{"compound": "fergusonite LaNbO4", "space_group": "C2/c", "method": "DFT-r2SCAN", "bulk elastic modulus [GPa]": 102, "experimental value": "bulk modulus 111 GPa"}
{"compound": "TaK2Br6", "space_group": "P21/c, No. 14", "method": "r²SCAN+rVV10", "ρ_calc [g/cm3]": 4.38, "atomisation energy per atom [eV/atom]": 3.59}
{"compound": "indium manganite (MnInO3)", "space_group": "Pnma, No. 62", "method": "r²SCAN+U", "E_form [eV/atom]": -1.92}
{"compound": "Co3Pa3Sb4", "space_group": "I-43d, No. 220", "method": "r²SCAN+rVV10", "bulk elastic modulus [GPa]": 144}